{"compound": "W2OsB2", "space_group": "Pnnm, #58", "method": "r²SCAN", "net spin moment [μ_B/atom]": 0.0}
{"compound": "AgCuZnSnTe4", "space_group": "I-4, #82", "method": "r²SCAN", "net spin moment [μ_B/atom]": 0.0}
{"compound": "ordered Zr0.25Ti0.75N", "space_group": "Cmmm, #65", "method": "r²SCAN", "net spin moment [μ_B/atom]": 0.0}
{"compound": "CuMgV2O7", "space_group": "Cc, #9", "method": "r2SCAN+U", "net spin moment [μ_B/atom]": 0.0}
{"compound": "YSi3", "space_group": "I4/mmm, #139", "method": "r²SCAN", "net spin moment [μ_B/atom]": 0.0}
{"compound": "Hg5Se", "space_group": "C2/m, #12", "method": "r2SCAN+rVV10", "net spin moment [μ_B/atom]": 0.0}
{"compound": "skutterudite Sn3Ir2Te3", "space_group": "R-3", "method": "r2SCAN+rVV10", "net spin moment [μ_B/atom]": 0.0}
{"compound": "Mn2Ga3", "space_group": "P-3m1, #164", "method": "r²SCAN", "remark": "the magnetic order is undecided", "net spin moment [μ_B/atom]": 1.3}
{"compound": "ThSbN", "space_group": "C2/m, #12", "method": "r2SCAN+rVV10", "net spin moment [μ_B/atom]": 0.0}
{"compound": "rubidium ozonide (RbO3)", "space_group": "P21/c, #14", "method": "HSEsol", "remark": "the magnetic order is undecided", "net spin moment [μ_B/atom]": 0.0}
{"compound": "Mg3Rh4B2", "space_group": "P2/m, #10", "method": "r²SCAN", "net spin moment [μ_B/atom]": 0.0}
{"compound": "Sc3Zn3O", "space_group": "Fd-3m", "method": "r²SCAN", "net spin moment [μ_B/atom]": 0.0}
{"compound": "C2Cl4F2", "space_group": "C2/m", "method": "r2SCAN+D4", "net spin moment [μ_B/atom]": 0.0}
{"compound": "hemimorphite (Zn4Si2O7(OH)2·H2O)", "method": "r²SCAN", "net spin moment [μ_B/atom]": 0.0}
{"compound": "HfZr5N6", "space_group": "C2/m", "method": "r²SCAN", "net spin moment [μ_B/atom]": 0.0}
{"compound": "Al5O6(BO3)", "space_group": "Cmc21", "method": "r²SCAN", "net spin moment [μ_B/atom]": 0.0}
{"compound": "BiMg2FeO6", "space_group": "R3, #146", "method": "r²SCAN", "net spin moment [μ_B/atom]": 0.0}
{"compound": "Fe2Ge3", "space_group": "R-3c", "method": "r²SCAN", "net spin moment [μ_B/atom]": 0.0}
{"compound": "Pd5Ge", "space_group": "C2/m, #12", "method": "r2SCAN+rVV10", "net spin moment [μ_B/atom]": 0.0}
{"compound": "Zr4GaGe7", "space_group": "Pmm2, #25", "method": "r²SCAN", "net spin moment [μ_B/atom]": 0.0}
{"compound": "scheelite-type lanthanum arsenate", "method": "r2SCANh", "net spin moment [μ_B/atom]": 0.0}
{"compound": "K3Tl4Te4", "space_group": "Immm", "method": "r²SCAN", "net spin moment [μ_B/atom]": 0.0}
{"compound": "Sc3SeS2", "space_group": "Immm, #71", "method": "r²SCAN", "net spin moment [μ_B/atom]": 0.0}
{"compound": "Pd13Ge2", "space_group": "C2/m, #12", "method": "r²SCAN", "net spin moment [μ_B/atom]": 0.0}